Computed values

According to DFT-r2SCAN, monoclinic HgZn<sub>2</sub>CdSSe<sub>3</sub> in Cm (remark: without LO-TO splitting) has a highest-frequency Γ mode without LO–TO splitting of 270 cm^-1.
At the PET-OMat-S (machine-learned potential) level, hexagonal SrAuSi in P6<sub>3</sub>/mmc (remark: without LO-TO splitting) shows a highest-frequency Γ mode without LO–TO splitting of 280 cm^-1.
At the DFT-r2SCAN level, trigonal MgHgTe<sub>2</sub> in P3m1 (remark: without LO-TO splitting) shows a highest-frequency Γ mode without LO–TO splitting of 242 cm^-1.
At the DFT-PBEsol level, CsCl-type RhIn in Pm-3m (+1.6% biaxial strain in the (110) plane) (remark: without LO-TO splitting) shows a highest-frequency Γ mode without LO–TO splitting of 187 cm^-1.